Task: estimate the r2SCAN with spin–orbit coupling result for VFe9Al2 (space group P4/mmm).
Answer: magnetic anisotropy constant -0.59 MJ/m³, magnetic anisotropy energy -0.053 meV per magnetic atom and spin magnetisation 1.55 T

Task: estimate the r2SCAN meta-GGA result for TiPd15Sn4 (space group P4/mmm).
Answer: calculated band gap with spin-orbit coupling 0.00 eV

Q: What does r2SCAN+rVV10 give for C7H8CuIN2O (space group P-1)?
A: The net moment is 0.00 μB/atom.

Q: What does r2SCAN meta-GGA give for magnesium fluorosilicate (space group Fm-3m)?
A: The mean electron mass is 0.59 m_e.

Task: estimate the r2SCAN shifted to the HSE06 gap result for RbTlMoO4 (space group P21/m).
Answer: onset of direct absorption at 1 per μm 4.42 eV, calculated onset above band gap 0.28 eV, onset of direct absorption at 10 per μm 4.45 eV, direct absorption at 589 nm 0.00 per μm and efficiency of an ideal solar cell 0.5 μm thick by direct absorption 0.0 %

Task: estimate the r2SCAN+rVV10 result for C8H4Cu2IN5 (space group C2/c).
Answer: mean Bader charge (Cu) 0.65 e, mean Bader charge (C) 0.26 e, mean Bader charge (N) -0.65 e, mean Bader charge (H) 0.08 e and mean Bader charge (I) -0.44 e

Task: estimate the r2SCAN meta-GGA result for Ti11PdP8 (space group Pbam).
Answer: states at the Fermi level per eV per atom of its element (Ti 3d) 0.90, states at the Fermi level per eV per atom of its element (Pd 4d) 0.23 and states at the Fermi level per eV per atom of its element (P 3p) 0.053

Task: estimate the r2SCAN meta-GGA result for BaGeO3 (space group P212121).
Answer: r2SCAN gap without the coupling 4.38 eV

Q: What does r2SCAN meta-GGA give for Nb4AlSb2 (space group I4/mcm)?
A: The resistivity times mean free path along worst axis is 79.8 ×10⁻¹⁶ Ω m².

Q: What does r2SCAN+rVV10 give for NiCoS4 (space group P2/m)?
A: The elastic constant (C44) is 65.3 GPa, the elastic constant (C55) is 11.6 GPa, the elastic constant (C66) is 22.0 GPa, the elastic constant (C15) is -0.2 GPa, the elastic constant (C25) is -8.1 GPa and the elastic constant (C35) is 6.5 GPa.

Q: What does r2SCAN meta-GGA give for SrIrPdIn2 (space group P4/nmm)?
A: The plasma frequency is 4.40 eV, the rms Fermi velocity is 5.95 ×10⁵ m/s, the resistivity times mean free path is 15.7 ×10⁻¹⁶ Ω m², the lowest plasma frequency is 3.63 eV, the highest plasma frequency is 4.73 eV and the resistivity times mean free path along best axis is 13.3 ×10⁻¹⁶ Ω m².

Q: What does r2SCAN+rVV10 give for LaAuSnTe3 (space group Cmcm)?
A: The mean Bader basin volume (La) is 22.6 Å³, the mean Bader basin volume (Au) is 25.9 Å³, the mean Bader basin volume (Sn) is 26.1 Å³ and the mean Bader basin volume (Te) is 36.5 Å³.

Task: estimate the r2SCAN meta-GGA result for Sc4CuAl12 (space group Im-3m).
Answer: wavelength (dip in reflectance) 440 nm and reflectance (dip in reflectance) 56 %

Q: What does r2SCAN meta-GGA give for YCo2AlC (space group Cmcm)?
A: The energy of formation is -0.34 eV/atom.

Q: What does r2SCAN meta-GGA give for MnCoPt2 (space group P4/mmm)?
A: The permittivity at 633 nm (ε1) is -0.55 and the permittivity at 633 nm (ε2) is 31.

Task: estimate the r2SCAN meta-GGA result for NiMnS3 (space group R-3).
Answer: nearest neighbours (Mn–S) 2.30 Å and nearest neighbours (Ni–S) 2.31 Å

Q: What does r2SCAN+U give for Mn2Ti3V(PO4)6 (space group P1)?
A: The largest spin moment within a sphere is 4.36 μB.

Task: estimate the r2SCAN meta-GGA result for V2CoIr2CuAl2 (space group P-4m2).
Answer: mean Bader basin volume (V) 9.3 Å³, mean Bader basin volume (Co) 13.2 Å³, mean Bader basin volume (Ir) 24.9 Å³, mean Bader basin volume (Cu) 12.9 Å³ and mean Bader basin volume (Al) 5.2 Å³

Task: estimate the r2SCAN meta-GGA result for Hf2CuSi (space group P2_1/m).
Answer: states at the Fermi level 0.72 per eV per atom

Task: estimate the r2SCAN meta-GGA result for YIrGa4 (space group Cmcm).
Answer: mean Bader charge (Y) 1.67 e, mean Bader charge (Ir) -1.60 e and mean Bader charge (Ga) -0.02 e

Task: estimate the r2SCAN meta-GGA result for EuY3S6 (space group P2_1/m).
Answer: mean Bader charge (Eu) 1.76 e, mean Bader charge (Y) 2.04 e and mean Bader charge (S) -1.31 e

Q: What does r2SCAN meta-GGA give for Nd2Co3Al9 (space group Cmcm)?
A: The permittivity at 633 nm (ε1) is 12 and the permittivity at 633 nm (ε2) is 23.

Task: estimate the r2SCAN+rVV10 result for Tl4Y3BiS8 (space group R-3m).
Answer: nearest neighbours (Y–S) 2.75 Å, nearest neighbours (Bi–S) 2.81 Å and nearest neighbours (Tl–S) 3.17 Å

Q: What does r2SCAN+rVV10 shifted to the HSE06 gap give for NH4CuPO4·H2O (space group Pmn2_1)?
A: The refractive index at 589 nm (along a) is 1.73, the refractive index at 589 nm (along b) is 1.62 and the refractive index at 589 nm (along c) is 1.66.